Simulation summary

unsupported 6-cation-layer ZrO2 (100) slab cleaved from the monoclinic P21/c phase, with 2 × (O replaced by 2 F) on each face per 28 Å² cell | r2SCAN+rVV10 (remark: not checked against measurements) | ECoN in cation layer 1 from the surface (mean of both sides) 6.7 | ECoN in cation layer 2 from the surface (mean of both sides) 6.7 | ECoN in cation layer 3 from the surface (mean of both sides) 6.7
polar orthorhombic HfO2 doped with 6.25% Sc (cation-site basis) with both compensating (1.56%) and uncompensated (1.56%) vacancies on the O sites, stress-free, one quasi-random Hf30Sc2O62 cell, single domain, axis 1 the long one and 3 along the polarization as counted from fluorite | HSE06 (remark: not checked against measurements) | piezoelectric tensor component d33 -1.7 pm/V | piezoelectric tensor component d31 -3.2 pm/V | piezoelectric tensor component d32 -1.4 pm/V | piezoelectric tensor component d15 -3.0 pm/V | piezoelectric tensor component d24 6.1 pm/V | clamped-film piezoelectric coefficient d33,f along c -3.02 pm/V